LDA gives WNi6Zn (P4/mmm, No. 123) (+2% biaxial strain in the (001) plane) a volume of 11 Å³ per atom.
LAK gives Cs5AuO2Te (P4/mmm, No. 123) (remark: doubtful) a hole mass (harmonic mean over directions) of 1.968 m_e.
r2SCAN predicts that Cs3RbCa4As2Sb2 (I4mm) has a density of 3.606 g/cm³, a mean distance to the nearest neighbour of 3.291 Å, a lattice constant a of 7.505 Å, a lattice constant c of 16.97 Å, a mean distance from Cs to its 14 nearest neighbours of 4.202 Å and a mean distance from Rb to its 14 nearest neighbours of 4.155 Å.
PBEsol0 predicts that ordered NaSn0.5Ge0.5Cl3 (R3, No. 146) (-1.5% uniaxial strain along [1-100]) has a calculated smallest direct gap of 5.332 eV.
r2SCAN predicts that Cs2Na2SeIBr (I4mm, No. 107) has a volume of 46 Å³ per atom.
PET-MAD-S 1.6+D3(BJ) (machine-learned potential) gives ordered In0.4Ga0.2Al0.4N (Imm2, No. 44) an elastic Debye temperature of 577.6 K.
r2SCAN predicts that Al2Ir (Pmmm, No. 47) has a bulk modulus of 184 GPa.
r2SCAN predicts that ordered Cd0.4Zn0.6S0.4Se0.6 (R3m, No. 160) (+2% biaxial strain in the (11-20) plane, other dimensions held) has an energy relative to the unstrained cell of 8.361 meV/atom and a mean in-plane stress, positive in tension of 2.699 GPa.
PBEsol gives SrInGa (P3m1, No. 156) an elastic Debye temperature of 192.6 K.
PBEsol gives NbHf5C6 (P-3m1, No. 164) (remark: without LO-TO splitting) a highest zone-center phonon of 702 cm⁻¹.
PBEsol gives TiNi6Cd (P4/mmm) a volume of 12 Å³ per atom.
r2SCAN+SOC predicts that Cd3Ag (Cmmm, No. 65) has a volume of 20 Å³ per atom.
PET-OMat-S (machine-learned potential) gives LiLuTe2 (P3m1, No. 156) a lowest optical phonon at the zone centre (negative if imaginary) of 72.40 cm⁻¹, a mean lattice thermal conductivity at 300 K of 2.716 W/(m K), a lattice thermal conductivity across the c axis at 300 K of 3.338 W/(m K), a lattice thermal conductivity along the c axis at 300 K of 1.471 W/(m K) and a mean lattice thermal conductivity at 300 K with a single isotope of each element of 2.735 W/(m K).
PBEsol gives La2Pt3Si (Pmm2, No. 25) a lattice constant a of 3.938 Å, a lattice constant b of 4.261 Å, a lattice constant c of 7.737 Å, a density of 11.40 g/cm³ and a mean distance to the nearest neighbour of 2.658 Å.
MACE-MPA-0 (machine-learned potential) predicts that Sr2AuO2I (R-3m, No. 166) has a volume of 26 Å³ per atom.
PET-OMat-S (machine-learned potential) gives YTi2N3 (P-3m1, No. 164) a shear modulus (Hill average) of 146.3 GPa, a Young's modulus (Hill average) of 358.8 GPa, an elastic constant C11 of 386.3 GPa, an elastic constant C12 of 112.2 GPa, an elastic constant C13 of 137.4 GPa and an elastic constant C33 of 427.0 GPa.
rSCAN gives NbVMo2 (P4/mmm, No. 123) a volume of 16 Å³ per atom.
PBEsol gives C15 Laves phase TaV2 a formation energy of -0.1 eV per atom.
HSEsol predicts that BaAu2P4 (Fddd, No. 70) has a calculated smallest direct gap of 1.086 eV.
r2SCAN predicts that Sr2AuAs (Fm-3m, No. 225) has a formation energy of -1.1 eV per atom.
optB88-vdW predicts that CaPd2Sn (C2/m, No. 12) has a density of states within about 0.4 eV of the Fermi level of 0.500 states/eV per atom.
MACE-MPA-0+D3(BJ) (machine-learned potential) predicts that ordered LaHf0.5Zr0.5NO2 (C2, No. 5) has a formation energy of -3.0 eV per atom.
r2SCAN gives Ru3Si (Fm-3m) (on the lattice of Fe3Si) a mean distance to the nearest neighbour of 2.435 Å and a mean distance from the Ru site to its 8 nearest neighbours of 2.435 Å.
r2SCAN0 predicts that SrThBr6 (R-3, No. 148) (on the lattice of SrThCl6) has a calculated smallest direct gap of 6.556 eV.
LDA predicts that K2HgSnTe4 (I-42m, No. 121) (remark: without LO-TO splitting) has a highest zone-center phonon of 186 cm⁻¹.
PET-MAD-S 1.6+D3(BJ) (machine-learned potential) predicts that FrRbAg2Te2 (P-3m1, No. 164) (at 1.5 GPa) has a lowest optical phonon at the zone centre (negative if imaginary) of 38.28 cm⁻¹.
revPBE0 predicts that TlMgRhI6 (P312, No. 149) has a calculated band gap of 2.9 eV.
PET-OMAD-S (machine-learned potential) gives ScYN2 (P-3m1, No. 164) a formation energy of -1.9 eV per atom.
r2SCAN predicts that CuAl (Pm, No. 6) has an electron-phonon coupling constant λ of 0.299 and an electrons' mean free path at 300 K of 14.34 nm.
PET-OMat-S (machine-learned potential) predicts that Au3Rh (Pm-3m, No. 221) (remark: without LO-TO splitting) has a highest zone-center phonon of 163 cm⁻¹.
PET-MAD-S 1.6 (machine-learned potential) predicts that CsClF6 (R-3, No. 148) (remark: without LO-TO splitting) has a highest zone-center phonon of 576 cm⁻¹.
PBEsol gives Mn2PtGe (P4/mmm, No. 123) (-3.6% uniaxial strain along [100]) a magnetic moment of 1.2 μB per atom.